Computed values

RPBE//r2SCAN+rVV10 run on OH-terminated α-cristobalite SiO2(101) with 4.9 OH nm⁻² as single silanols, reaction Zr-O-H* + SiH3(NiPr2) → Zr-O-SiH3* + HNiPr2 (next cycle's ligand exchange; following O-H* + ZrCl4 → O-ZrCl3* + HCl and then O-ZrCl3* + H2O → O-ZrCl2(OH)* + HCl and then O-ZrCl2(OH)* + H2O → O-ZrCl(OH)2* + HCl and then O-ZrCl(OH)2* + H2O → O-Zr(OH)3* + HCl; the grafted Zr is bonded to one O and one OH of the surface), simulation cell of area 1.63 nm² (remark: not checked against measurements) finished: reactant adsorption energy (negative if bound) = 0.64 eV, reaction energy from separated reactants to separated products = -0.67 eV